Computed values

Formula & Case & Theory & Remark & Hydrogen binding energy with respect to interstitial H 5.4 Å into amorphous HfO2 (positive = bound), Fermi level at the valence-band maximum of amorphous In2O3 [eV] & H binding energy relative to interstitial H 5.4 Å into a-HfO2, positive if bound, E_F at the CBM of a-In2O3 [eV] \\
\hline
O vacancy with added H near the amorphous HfO2/amorphous In2O3 interface & 2.0 Å from interface 1 on the amorphous HfO2 side & HSE06 & one site in one model; a lower structure may be missing; the passivant doesn't stay bonded at the defect; not checked against measurements & 0.70 & 0.70 \\